compound & symmetry & system & method & remark & result \\
\hline
Ca$_4$Bi$_2$O & I4/mmm & start: r²SCAN & GW (G0W0 from r2SCAN) & - & calculated bandgap energy 1.99 eV \\
NaSc7Ta4WC9F6 & No. 1 & - & r²SCAN & - & net magnetic moment μ 0.00 μB/atom \\
TlLu$_{17}$Ga$_{18}$O$_{54}$ & P3m1 & - & r²SCAN & - & ρ$_{calc}$ 8.20 g/cc; energy relative to competing phases 21 meV per atom; cohesive energy E$_c$ 5.97 eV atom⁻¹ \\
RbK2Tl2In2I7 & No. 139 & H_i center & the study of a defect (r2SCAN, against HSE06's band edges, with one trapped carrier's self-interaction removed) & - & defect formation enthalpy at mid-gap E$_F$ under the growth conditions most favourable to the defect 1.52 eV \\
Fe$_2$Co$_2$GaBi & P$\bar{6}$ & - & r²SCAN & - & shear modulus μ 38 GPa; Young's modulus 96 GPa \\
Nb$_5$V$_7$O$_{30}$ & P2 & - & DD-r2SCANH with spin-orbit coupling & - & calculated bandgap energy 3.42 eV \\
Ca$_{10}$CoCr$_9$O$_{38}$(O$_2$) & P1 & - & r2SCAN+U & - & ΔH$_f$ -2.33 eV atom⁻¹ \\
Ca$_6$Bi$_2$S$_3$ & C2/m & (010)-oriented surface & r2SCAN+rVV10 & - & surface energy σ 0.64 J/m^2 \\
NiMo$_3$F$_{20}$ & P$\bar{1}$ & - & r2SCAN+U+rVV10 & - & incompressibility 20 GPa \\
LiBiO$_3$ & R$\bar{3}$ & - & r2SCAN+rVV10 & - & ρ$_{calc}$ 7.19 g/cc; energy relative to competing phases 52 meV per atom; cohesive energy E$_c$ 3.89 eV atom⁻¹ \\
Bi$_2$Sc$_3$SbO$_{12}$ & P2/c & - & r2SCAN+rVV10 & - & ρ$_{calc}$ 6.55 g/cc; energy relative to competing phases 25 meV per atom; cohesive energy E$_c$ 5.35 eV atom⁻¹ \\
LiPb$_4$GdTh$_6$Cl$_{36}$ & P1 & - & HSE06 & - & calculated bandgap energy 4.92 eV \\
Ta$_2$Mo$_7$S$_2$ & I4/mmm & - & r2SCAN+rVV10 & - & ρ$_{calc}$ 10.28 g/cc; energy relative to competing phases 113 meV per atom; cohesive energy E$_c$ 6.20 eV atom⁻¹; density of states at the Fermi level 0.53 per eV per atom \\
Tb$_2$Te$_2$S & R$\bar{3}$m & - & HSE06+D3 & - & ΔH$_f$ -1.78 eV atom⁻¹ \\
CoAl3O6 & R-3c & - & r2SCAN+U & - & atomic volume 8.5 Å³/atom \\
RbYHf$_2$O$_6$ & P2$_1$/c & - & r²SCAN & - & incompressibility 105 GPa \\
TaNbN$_2$ & Pmm2 & (100)-oriented surface & r²SCAN & - & work function 4.72 eV \\
LuCoAl & Pnma & - & r²SCAN & - & maximum local moment m$_{max}$ 0.78 μ_B; net magnetization 0.00 T; abs(P(E$_F$)) 0.00 %; energy by which FM order is favored over the best competing order -14 meV per magnetic atom \\
Ba$_2$CuH$_5$ & Ama2 & - & r2SCAN+rVV10 & - & atomic volume 16.1 Å³/atom \\
Mg34SiTe36 & P-4m2 & - & r2SCAN+rVV10 & - & ρ$_{calc}$ 3.82 g/cc; energy relative to competing phases 29 meV per atom; cohesive energy E$_c$ 3.17 eV atom⁻¹ \\
Ba3AlO3NHF & No. 62 & - & r2SCAN+rVV10 & - & net magnetic moment μ 0.00 μB/atom \\
ScVO$_3$ & Pnma & - & r²SCAN & the magnetic order is undecided & maximum local moment m$_{max}$ 1.48 μ_B; net magnetization 0.00 T; energy by which FM order is favored over the best competing order 0.0 meV per magnetic atom \\
In$_7$Ga$_8$SbP$_{16}$ & I$\bar{4}$2m & - & r2SCANh & - & calculated bandgap energy 0.59 eV \\
Zr$_2$Ni$_{12}$P$_7$ & P$\bar{6}$ & - & r²SCAN & - & ρ$_{calc}$ 7.42 g/cc; energy relative to competing phases 1 meV per atom; cohesive energy E$_c$ 5.11 eV atom⁻¹; density of states at the Fermi level 0.35 per eV per atom \\